Relaxed structures from a DFT study of the aqueous equilibrium [Ir(H2O)6]³⁺ + C2H8N2 ⇌ [Ir(C2H8N2)(H2O)4]³⁺ + 2 H2O; ligand, in any protonation state: ethylenediamine

They can include metastable forms and fragments. Learned potentials proposed many of the starting structures.

A dissolved species (2 C, 16 H, 1 Ir, 2 N and 4 O atoms, charge +3, singlet), relaxed in B3LYP-D4 in a continuum of water:
25
pbc="F F F"
Ir -0.351 0.504 -0.295
N 0.865 0.225 1.34
C 1.1 -1.237 1.552
C 1.256 -1.883 0.19
N 0.083 -1.475 -0.642
H 1.761 0.7 1.181
H 0.471 0.643 2.191
H 1.991 -1.389 2.176
H 0.223 -1.642 2.077
H 1.306 -2.977 0.265
H 2.163 -1.519 -0.315
H -0.732 -2.052 -0.396
H 0.272 -1.661 -1.633
O 1.234 1.111 -1.48
O -1.97 -0.086 0.849
O -1.596 0.768 -1.986
O -0.734 2.55 0.088
H 1.43 2.062 -1.384
H -2.325 0.636 1.401
H -1.123 0.692 -2.834
H -1.566 2.864 -0.309
H -2.34 0.142 -2.039
H -0.777 2.794 1.03
H -2.722 -0.415 0.323
H 2.082 0.647 -1.349

A dissolved species (2 C, 16 H, 1 Ir, 2 N and 4 O atoms, charge +3, singlet), relaxed in B3LYP-D4 in a continuum of water:
25
pbc="F F F"
Ir 0.122 -0.577 -0.34
N 0.382 0.194 1.548
C -0.367 1.482 1.671
C -0.205 2.235 0.366
N -0.587 1.309 -0.744
H 1.382 0.356 1.72
H 0.074 -0.461 2.276
H 0.015 2.062 2.522
H -1.423 1.236 1.851
H -0.83 3.137 0.338
H 0.845 2.523 0.209
H -1.611 1.273 -0.829
H -0.241 1.672 -1.639
O 0.842 -2.515 0.11
O -0.118 -1.293 -2.317
O -1.806 -1.135 0.164
O 2.064 -0.068 -0.846
H 1.761 -2.525 0.433
H 0.319 -2.986 0.783
H -0.152 -2.266 -2.373
H -0.915 -0.971 -2.774
H -1.853 -1.78 0.895
H -2.29 -1.539 -0.58
H 2.252 -0.207 -1.793
H 2.342 0.846 -0.65

A dissolved species (2 C, 16 H, 1 Ir, 2 N and 4 O atoms, charge +3, singlet), relaxed in B3LYP-D4 in a continuum of water:
25
pbc="F F F"
Ir 0.144 0.227 -0.588
N -1.193 0.503 0.948
C -0.756 -0.281 2.143
C -0.227 -1.613 1.65
N 0.783 -1.335 0.583
H -2.122 0.184 0.644
H -1.303 1.492 1.198
H 0.035 0.293 2.645
H -1.597 -0.412 2.837
H -1.031 -2.211 1.198
H 0.232 -2.191 2.463
H 0.961 -2.187 0.038
H 1.681 -1.082 1.014
O 1.536 1.437 0.352
O -0.517 1.859 -1.764
O -1.225 -1.033 -1.496
O 1.497 -0.164 -2.167
H -1.484 1.92 -1.863
H -1.861 -0.571 -2.073
H 1.558 0.568 -2.808
H 1.194 2.309 0.622
H 2.312 1.617 -0.211
H 2.411 -0.347 -1.886
H -0.795 -1.703 -2.06
H -0.231 2.724 -1.42

A dissolved species (2 C, 16 H, 1 Ir, 2 N and 4 O atoms, charge +3, singlet), relaxed in B3LYP-D4 in a continuum of water:
25
pbc="F F F"
Ir 0.187 0.249 0.575
N -1.212 -1.133 -0.018
C -1.318 -1.129 -1.509
C 0.082 -0.987 -2.07
N 0.721 0.194 -1.41
H -0.925 -2.064 0.307
H -2.132 -0.958 0.401
H -1.801 -2.052 -1.857
H -1.944 -0.271 -1.794
H 0.068 -0.847 -3.159
H 0.69 -1.87 -1.831
H 1.739 0.158 -1.536
H 0.41 1.058 -1.87
O 1.702 1.617 1.143
O -0.442 0.201 2.597
O 1.492 -1.313 0.95
O -1.141 1.803 0.264
H -1.25 0.72 2.761
H 2.429 -1.042 0.939
H 1.457 2.178 1.901
H -0.716 2.679 0.303
H 1.983 2.231 0.441
H 0.218 0.535 3.231
H 1.346 -1.74 1.814
H -1.645 1.785 -0.571

A dissolved species with 12 outer waters (2 C, 40 H, 1 Ir, 2 N and 16 O atoms, charge +3, singlet), relaxed in B3LYP-D4 in a continuum of water:
61
pbc="F F F"
Ir 0.056 -0.565 -0.257
N -1.338 -2.03 -0.606
C -1.376 -2.333 -2.064
C 0.044 -2.296 -2.596
N 0.654 -0.998 -2.182
H -1.126 -2.886 -0.075
H -2.278 -1.726 -0.294
H -1.841 -3.314 -2.239
H -1.99 -1.564 -2.553
H 0.067 -2.395 -3.691
H 0.643 -3.105 -2.156
H 1.674 -1.051 -2.259
H 0.355 -0.252 -2.825
O 1.528 0.957 -0.01
O -0.575 -0.254 1.744
O 1.383 -2.023 0.399
O -1.316 0.838 -0.914
H -1.506 0.091 1.836
H 2.315 -1.664 0.452
H 1.401 1.433 0.853
H -1.311 1.648 -0.321
H 1.483 1.67 -0.718
H -0.495 -1.116 2.239
H 1.11 -2.338 1.304
H -1.105 1.158 -1.836
O -0.245 4.908 -0.893
H -0.794 5.311 -1.585
H 0.157 5.656 -0.424
O 0.936 -3.427 5.107
H 0.593 -2.871 5.825
H 1.9 -3.389 5.209
O 1.397 2.867 -1.837
H 2.263 3.194 -2.181
H 0.905 3.651 -1.501
O -1.284 -4.505 1.137
H -2.179 -4.789 1.379
H -0.8 -5.327 0.958
O 0.79 2.047 2.318
H 0.358 1.192 2.528
H 1.303 2.31 3.097
O -2.963 0.948 1.845
H -3.365 1.138 2.707
H -2.648 1.808 1.495
O -3.985 -1.097 0.254
H -3.713 -0.311 0.778
H -4.451 -0.735 -0.514
O -0.422 1.544 -3.306
H -0.923 2.08 -3.938
H 0.289 2.128 -2.935
O 3.698 -0.746 0.255
H 3.15 0.064 0.157
H 4.215 -0.611 1.064
O 0.077 -2.656 2.625
H 0.387 -2.932 3.522
H -0.456 -3.395 2.249
O -1.322 2.925 0.718
H -0.574 2.78 1.337
H -1.055 3.7 0.173
O 3.801 3.758 -2.795
H 4.56 3.371 -2.329
H 3.946 3.528 -3.727
